First-principles data

Ag₂Cu₃NiSn₂ (#6) / PET-OMat-S (machine-learned potential) / enthalpy of formation: 0.0 eV per atom
Au₃InSn₄ (#164) / LDA / enthalpy of formation: -0.1 eV per atom